Calculated properties

Ru₂RhCoAl₄ (No. 160), copper replacing ruthenium (Cu_Ru) (8-fold site), substitution level 1/8; PBEsol; substitution energy 0.37 eV
L12 TiRh₃, lead replacing titanium (Pb_Ti), substitution level 1/8; SevenNet-l3i5 (machine-learned potential); substitution energy 2.43 eV
Ti₅Ge₂Si (No. 69), arsenic replacing silicon (As_Si), substitution level 1/4; PBEsol; substitution energy -0.72 eV
Mg₂Pt₃Al (No. 65), copper replacing magnesium (Cu_Mg) (site 3 of 3), substitution level 1/12; r2SCAN+D3(BJ) (remark: doubtful: it includes the strain energy of another functional's geometry); substitution energy 1.11 eV
Sc₃SiC (No. 221), tin replacing silicon (Sn_Si), substitution level 1/8; PBEsol; substitution energy -0.57 eV
ordered Sc₂As₀.₅Sb₀.₅Bi (No. 10), tin replacing bismuth (Sn_Bi) (site 1 of 2), substitution level 1/8; SevenNet-l3i5 (machine-learned potential); substitution energy 0.41 eV
LaY4Ag (P4/mmm), Cd substituting for Ag, 1 in 4; r2SCAN+rVV10; substitution energy -0.17 eV
Ti2STe3 (Pm), Bi substituting for Te (site 2 of 3), 1 in 12; vdW-DF-cx (remark: doubtful: it includes the strain energy of another functional's geometry); substitution energy 1.28 eV
Al₅BN₃As₃ (No. 156), carbon replacing nitrogen (C_N) (site 1 of 3), substitution level 1/12; mBEEF (remark: doubtful: it includes the strain energy of another functional's geometry); substitution energy 1.14 eV
LaAuO₃ (No. 11), zinc replacing gold (Zn_Au), substitution level 1/6; r2SCAN+rVV10 (remark: doubtful: it includes the strain energy of another functional's geometry); substitution energy -1.13 eV
rhombohedral Sb₂Te₃, bismuth replacing antimony (Bi_Sb), substitution level 1/14; r2SCAN+rVV10; substitution energy -0.32 eV
ordered Ba₀.₅Sr₀.₅Hf₀.₅Zr₀.₅O₃ (No. 4), scandium replacing barium (Sc_Ba), substitution level 1/4; HSE06 (remark: doubtful: it includes the strain energy of another functional's geometry); substitution energy 1.91 eV